Simulation summary

crystal & symmetry & functional & result \\
\hline
tin tantalum niobium oxide Sn8TaNb7O28 & Cm & r2SCANh & magnetic moment per atom 0.00 Bohr magnetons per atom \\
Sr6ScAl(BO3)6 & R-3 & r2SCAN, harmonic & lowest Γ-point optical phonon frequency (r2SCAN, negative if imaginary) 105 cm-1; highest Γ-point phonon frequency without LO-TO splitting (r2SCAN) 1338 cm-1; lowest cell-doubling phonon frequency (r2SCAN, negative if imaginary) 71 cm-1; r2SCAN imaginary soft-mode frequency (most negative value, 0 if none) 0 cm-1; maximum phonon wavenumber at the r2SCAN level 1376 cm-1; first moment of the normalized r2SCAN phonon density of states 489 cm-1 \\